Q: What does rVV10 give for PtTeClF (P-1)?
A: The average distance from F to the nearest atom is 2.110 Å.